Calculated properties

Crystal  Space group  Case  Theory  Result
PtNiTe4  P2/m  -  r²SCAN+D3(BJ)  density of states within about 0.2 eV of the Fermi level 0.473 states/eV per atom
Sc3Ru2Al  P4/mmm, No. 123  -  rSCAN  density of states within about 0.2 eV of the Fermi level 0.481 states/eV per atom
ordered Si0.5Ge0.25Sn0.25  P3m1, No. 156  -3% biaxial strain in the (10-10) plane, other dimensions held  SCAN+rVV10  density of states within about 0.2 eV of the Fermi level 0.108 states/eV per atom
YGe3  Cmcm, No. 63  +2% uniaxial strain along [010], other dimensions held  r²SCAN+D3(BJ)-ATM  density of states within about 0.2 eV of the Fermi level 0.281 states/eV per atom; energy relative to the unstrained cell 3.800 meV/atom; uniaxial stress, positive in tension 2.911 GPa
SnGe4C  Imm2, No. 44  at 3 GPa  OFR2  density of states within about 0.2 eV of the Fermi level 0.136 states/eV per atom
CrIr3  Pm-3m, No. 221  +3% uniaxial strain along [111]  vdW-DF  density of states within about 0.2 eV of the Fermi level 0.819 states/eV per atom; mean Fermi velocity 5.218 10⁵ m/s; spin polarisation near the Fermi level 38.71 %; largest spin moment on one atom 2.010 μB; energy relative to the unstrained cell 19.77 meV/atom; uniaxial stress, positive in tension 13.91 GPa
In3Sb2  P-3m1  -  DFT (PBEsol)  density of states within about 0.2 eV of the Fermi level 0.343 states/eV per atom
ZrTaSnS6  P3m1, No. 156  -  HSE06+D3(BJ)  density of states within about 0.2 eV of the Fermi level 0.223 states/eV per atom
Ti6HfAl  P-6m2, No. 187  +1% biaxial strain in the (0001) plane  r²SCAN+SOC  density of states within about 0.2 eV of the Fermi level 0.828 states/eV per atom; energy relative to the unstrained cell 2.522 meV/atom; mean in-plane stress, positive in tension 2.220 GPa
SrCu2Si  P63/mmc, No. 194  on the lattice of CaCu2Si  hybrid DFT (HSE06)  density of states within about 0.2 eV of the Fermi level 0.234 states/eV per atom
Nb2BSb  P63/mmc  on the lattice of Nb2BAs  WC  density of states within about 0.2 eV of the Fermi level 0.321 states/eV per atom
Pt2Mo-type VNi2  Immm, No. 71  -  r²SCAN+rVV10  density of states within about 0.2 eV of the Fermi level 0.807 states/eV per atom; mean Fermi velocity 3.664 10⁵ m/s
CaLaSe2  R-3m, No. 166  -  r²SCAN+SOC  density of states within about 0.2 eV of the Fermi level 0.425 states/eV per atom; mean Fermi velocity 5.361 10⁵ m/s
NbMo3  P42/mmc  -  hybrid DFT (HSE06)  density of states within about 0.2 eV of the Fermi level 0.583 states/eV per atom
Be4SiGe  R-3m  -  LAK  density of states within about 0.2 eV of the Fermi level 0.106 states/eV per atom
TaRuFeZn  F-43m, No. 216  -  HISS  density of states within about 0.2 eV of the Fermi level 0.566 states/eV per atom; spin polarisation near the Fermi level -53.90 %; largest spin moment on one atom 2.467 μB
PtTe2  P-3m1, No. 164  -0.5% uniaxial strain along [11-20]  HSE12+SOC  density of states within about 0.2 eV of the Fermi level 0.290 states/eV per atom; mean Fermi velocity 4.854 10⁵ m/s; energy relative to the unstrained cell 0.144 meV/atom; uniaxial stress, positive in tension -0.516 GPa
AgZn2Ga  R3m, No. 160  +3.38% shear strain between [1-100] and [11-20]  HISS  density of states within about 0.2 eV of the Fermi level 0.257 states/eV per atom; mean Fermi velocity 10.63 10⁵ m/s; energy relative to the unstrained cell 1.274 meV/atom; shear stress 0.435 GPa
ScZnIn2  P4/mmm, No. 123  -  hybrid DFT (HSE06)  density of states within about 0.2 eV of the Fermi level 0.260 states/eV per atom; mean Fermi velocity 9.503 10⁵ m/s; shear modulus (Hill average) 46.44 GPa; Young's modulus (Hill average) 114.5 GPa; elastic constant C11 128.0 GPa; elastic constant C12 44.43 GPa
TiMoZn4  F-43m, No. 216  -  hybrid DFT (HSE06)  density of states within about 0.2 eV of the Fermi level 0.375 states/eV per atom
AuCd2Ga  R3m, No. 160  -  hybrid DFT (HSE06)  density of states within about 0.2 eV of the Fermi level 0.304 states/eV per atom; mean Fermi velocity 12.04 10⁵ m/s
TiP-type ZrAs  -  -  rSCAN  density of states within about 0.2 eV of the Fermi level 0.319 states/eV per atom
Ti2Nb4N3  Cm, No. 8  -  DFT (PBEsol)  density of states within about 0.2 eV of the Fermi level 0.369 states/eV per atom; shear modulus (Hill average) 130.7 GPa; Young's modulus (Hill average) 335.2 GPa; Poisson's ratio (Hill average) 0.283; longitudinal speed of sound in a polycrystal 7.649 km/s; transverse speed of sound in a polycrystal 4.211 km/s
HfTaCS  P-6m2, No. 187  -  DFT (PBEsol)  density of states within about 0.2 eV of the Fermi level 0.320 states/eV per atom; shear modulus (Hill average) 129.4 GPa; Young's modulus (Hill average) 321.9 GPa; elastic constant C11 354.1 GPa; elastic constant C12 105.8 GPa; elastic constant C13 152.2 GPa